Simulation summary

When the (110) surface of B2 NiAl (Pm-3m) (8.2 Å film) is calculated with DFT-PBEsol, the density of electronic states g(E) within roughly 0.2 eV on either side of the Fermi level is 0.509 states/eV per atom.
We ran DFT-PBEsol on an ordered Hf0.5Zr0.5N(110) slab (P4/mmm, no. 123) (6.9 Å film) and found that its density of electronic states g(E) within roughly 0.2 eV on either side of the Fermi level is 0.351 states/eV per atom.
We ran DFT-PBE on L12 ScIn3 and found that its density of electronic states g(E) within roughly 0.2 eV on either side of the Fermi level is 0.492 states/eV per atom.
We ran DFT-PBE on a PtSeTe(11-20) slab (P3m1, no. 156) (7.8 Å film) and found that its density of electronic states g(E) within roughly 0.2 eV on either side of the Fermi level is 0.669 states/eV per atom.
When ordered InP0.5Sb0.5 (P3m1, no. 156) is calculated with PW91, the density of electronic states g(E) within roughly 0.2 eV on either side of the Fermi level is 0.046 states/eV per atom.
We ran DFT-PBE on a film with its surfaces parallel to the (10-10) planes of CrFe2 (about 10 Å thick ({211} on the underlying cubic axes), with Ru for the outermost Fe) (remark: doubtful) and found that its density of electronic states g(E) within roughly 0.2 eV on either side of the Fermi level is 1.053 states/eV per atom, its spin polarization P close to the Fermi level is -4.82 % and its max. atomic spin moment m_s is 2.052 μ_B.
When a rock-salt hafnium(III) nitride(001) slab (13.5 Å film) is calculated with rVV10, the density of electronic states g(E) within roughly 0.2 eV on either side of the Fermi level is 0.303 states/eV per atom.
We ran DFT-PBE on Pb4C3Ge (P3m1, no. 156) and found that its density of electronic states g(E) within roughly 0.2 eV on either side of the Fermi level is 0.292 states/eV per atom.
When a film with its surfaces parallel to the (0001) planes of VSi2 (vanadium disilicide) (about 8 Å thick, with Ta for the outermost V) is calculated with DFT-PBEsol, the density of electronic states g(E) within roughly 0.2 eV on either side of the Fermi level is 0.728 states/eV per atom.
We ran DFT-PBE on WMo2AlN4 (Cm, no. 8) and found that its density of electronic states g(E) within roughly 0.2 eV on either side of the Fermi level is 0.378 states/eV per atom, its G_Hill is 58.91 GPa and its Young's modulus (Voigt–Reuss–Hill average) is 153.0 GPa.
When the (010) surface plane of FeSb2 (iron diantimonide) (Pnnm, no. 58) (13.0 Å film) is calculated with DFT-PBE, the density of electronic states g(E) within roughly 0.2 eV on either side of the Fermi level is 0.824 states/eV per atom, the spin polarization P close to the Fermi level is -28.25 % and the max. atomic spin moment m_s is 1.980 μ_B.
We ran optB88-vdW on a Ti2CN(110) slab (P4/mmm, no. 123) (6.4 Å film) and found that its density of electronic states g(E) within roughly 0.2 eV on either side of the Fermi level is 0.327 states/eV per atom.
When an ordered Ta0.25Nb0.75S2(100) slab (Cmmm, no. 65) (8.5 Å film) is calculated with DFT-r2SCAN, the density of electronic states g(E) within roughly 0.2 eV on either side of the Fermi level is 0.716 states/eV per atom.
When an IrCoGeSi(100) slab (P2_1, no. 4) (13.8 Å film) is calculated with DFT-r2SCAN, the density of electronic states g(E) within roughly 0.2 eV on either side of the Fermi level is 0.599 states/eV per atom.
When TiMg (Pm-3m, no. 221) is calculated with DFT-PBEsol, the density of electronic states g(E) within roughly 0.2 eV on either side of the Fermi level is 0.841 states/eV per atom and the average band velocity magnitude at E_F is 2.055 10⁵ m/s.
When an omega-titanium(10-10) slab (5.1 Å film) is calculated with DFT-PBE, the density of electronic states g(E) within roughly 0.2 eV on either side of the Fermi level is 1.947 states/eV per atom.
When a HfCoNiSi2(010) slab (C2/m, no. 12) (5.5 Å film) is calculated with WC, the density of electronic states g(E) within roughly 0.2 eV on either side of the Fermi level is 0.914 states/eV per atom.
When Ti2PdZn (P4/mmm) is calculated with DFT-PBE, the density of electronic states g(E) within roughly 0.2 eV on either side of the Fermi level is 1.046 states/eV per atom and the average band velocity magnitude at E_F is 2.723 10⁵ m/s.
When IrPtSi2 (Pmc2_1, no. 26) is calculated with DFT-PBE, the density of electronic states g(E) within roughly 0.2 eV on either side of the Fermi level is 0.150 states/eV per atom.
When a LuSc2N3(10-10) slab (P-3m1, no. 164) (11.2 Å film) is calculated with DFT-PBEsol, the density of electronic states g(E) within roughly 0.2 eV on either side of the Fermi level is 0.239 states/eV per atom.
We ran DFT-r2SCAN on the (11-20) surface plane of millerite (nickel sulphide) (9.4 Å film) (remark: doubtful) and found that its density of electronic states g(E) within roughly 0.2 eV on either side of the Fermi level is 0.364 states/eV per atom.
We ran DFT-PBEsol on a Fe3Ni2(110) slab (I4/mmm, no. 139) (5.3 Å film) and found that its density of electronic states g(E) within roughly 0.2 eV on either side of the Fermi level is 1.012 states/eV per atom, its spin polarization P close to the Fermi level is -65.31 % and its max. atomic spin moment m_s is 3.021 μ_B.
When a (010) film of TaWSi4 (about 8 Å thick ({001} on the underlying tetragonal axes), with Ge for the outermost Si) is calculated with DFT (LDA) (remark: doubtful), the density of electronic states g(E) within roughly 0.2 eV on either side of the Fermi level is 0.424 states/eV per atom.
When TaMnSi4 (C2/m, no. 12) is calculated with DFT-PBE, the density of electronic states g(E) within roughly 0.2 eV on either side of the Fermi level is 0.331 states/eV per atom, the spin polarization P close to the Fermi level is 4.29 % and the max. atomic spin moment m_s is 0.837 μ_B.